r²SCAN predicts that BrPZn2 [Pna21] has a net moment of 0.00 μB/atom.
r²SCAN predicts that Mg2O8Ti3 [C2/m] has a volume of 11.0 Å³/atom.